Computed values

Within r2SCAN+rVV10, a random alloy of AlSb1−xPx (x = 0.891) (F-43m, no. 216) is found to have a mean nearest neighbour distances (Al–Sb) of 2.59 Å and a mean nearest neighbour distances (Al–P) of 2.38 Å.
Within DFT-r2SCAN, a neutral vanadium vacancy defect in distorted inverse spinel lithium copper vanadate (vanadium chemical potential at its upper limit) is found to have a defect formation energy of 11.47 eV.
Within r2SCAN with HSE06 band edges, a F-for-S substitution in cobalt sulfarsenide (CoAsS) (Pmn2_1, no. 31) (at the defect's most favorable μ limit) (remark: further charges may be stable) is found to have a formation energy with Fermi level in mid gap of 2.04 eV.
Within r2SCAN+rVV10, a (0001) slab of platinum diselenide (PtSe2) (R-3m, no. 166) (Se termination above Pt, Se and Se) is found to have a cleavage energy of 22.6 meV/Å² and a tensile surface stress averaged over directions of 0.1 N/m.
Within DFT-r2SCAN, Fe2La2O7 (Fd-3m, no. 227) is found to have an energy of formation of -2.46 eV/atom.
A (100) slab of full-Heusler SnHfNi2 (HfSn termination above 2 Ni) was studied in DFT-r2SCAN, where its work function equals 3.64 eV.
A random alloy of ZrxRu1−xO2 (x = 0.75) (P2_1/c, no. 14) was studied in DFT-r2SCAN, where its volume equals 11.6 Å³/atom.
A La vacancy defect in rhombohedral lanthanum gallate was studied in r2SCAN with HSE06 band edges (remark: further charges may be stable), where its transition level above valence band (+3/+1) equals 0.25 eV, its transition level below conduction band (+3/+1) equals 5.22 eV, its transition level above valence band (-2/-3) equals 1.35 eV and its transition level below conduction band (-2/-3) equals 4.12 eV.
A self-trapped hole in RbNa2BO3 (Pmmn) was studied in DFT-r2SCAN, where its trapping energy equals 0.66 eV, its level above valence band equals 1.77 eV and its distortion energy equals 1.11 eV.
Within DFT-r2SCAN, a self-trapped hole in Y3O4Br (Cmcm, no. 63) is found to have a trapping energy of 0.57 eV, a level above valence band of 1.55 eV, a distortion energy of 0.98 eV and a hopping barrier of 0.23 eV.
A (0001) slab of InLaTeO6 (P-31c, no. 163) (half a plane of La termination above 3 O, from the bulk band edges) was studied in DFT-r2SCAN, where its electron affinity equals 1.65 eV.
Within r2SCAN+U, a (010) slab of Ti2CrO5 (P-1, no. 2) (O termination above O and 2 Ti, from the bulk band edges) is found to have an electron affinity of 3.89 eV.
A (010) slab of Pt2HoSi (Pnma, no. 62) (HoSi termination above Pt and, on the other side, Pt termination above Pt) was studied in DFT-r2SCAN, where its mean surface energy equals 1.90 J/m² and its mean tensile surface stress averaged over directions equals 0.3 N/m.
A Li-for-Zn substitution in SnZn2SiN4 (Pmn2_1, no. 31) was studied in DFT-HSE06 (remark: further charges may be stable), where its transition level above valence band (0/-1) equals 0.41 eV and its transition level below conduction band (0/-1) equals 2.15 eV.
The (211) surface of bcc Fe (Im-3m) (ending in Fe over Fe) was studied in DFT-r2SCAN, where its tensile surface stress averaged over directions equals 2.1 N/m.
A (001) slab of GeAsP (P2_1, no. 4) (As termination above P, from the bulk band edges) was studied in DFT-HSE06, where its electron affinity equals 4.17 eV.
A (01-12) slab of Bi2CaBa3O9 (P-3m1, no. 164) (half a plane of O termination above BaBi) was studied in DFT-r2SCAN, where its surface energy equals 0.80 J/m2.
Ge on Ga's site next to a vacancy of Ga in beta-Ga2O3 (C2/m) was studied in DFT-HSE06 (remark: v_Ga can rearrange into a lower defect), where its binding energy (positive if they attract) (Fermi level at the conduction band's bottom) equals 1.77 eV and its binding energy (positive if they attract) (between neutral defects) equals 3.54 eV.
A random alloy of BaxSr1−xMoO4 (x = 0.25) (I4_1/a, no. 88) was studied in DFT-r2SCAN, where its mixing energy equals 5.3 meV/atom, its interaction parameter equals 0.169 eV per shared site, its density equals 4.75 g/cm³ and its volume above Vegard's law equals 0.1 %.
A Cu vacancy defect in GaCuSeS (I2_12_12_1, no. 24) was studied in DD-RSH-CAM, where its transition level above valence band (0/-1) equals 0.06 eV and its transition level below conduction band (0/-1) equals 2.24 eV.
Within DFT-HSE06, a (101) slab of ZnHg2Te3 (Cc, no. 9) (Te termination above Hg2ZnTe, from the bulk band edges) is found to have an ionization energy of 5.34 eV.
A (101) slab of ditantalum silicide (Ta2Si) (I4/mcm, no. 140) (Ta termination above Si) was studied in DFT-r2SCAN, where its work function equals 3.98 eV.
Within r2SCAN with HSE06 band edges, interstitial N in MgCN2 (P63/mmc) (in the growth that favours it most) is found to have a formation energy with Fermi level in mid gap of 5.38 eV.
Within DFT-HSE06, a Te-on-Al antisite in Al2Ag2TeS3 (C2, no. 5) is found to have a transition level above valence band (+1/0) of 1.08 eV, a transition level below conduction band (+1/0) of 1.51 eV, a transition level above valence band (0/-1) of 1.46 eV, a transition level below conduction band (0/-1) of 1.14 eV, a transition level above valence band (-1/-2) of 2.30 eV and a transition level below conduction band (-1/-2) of 0.29 eV.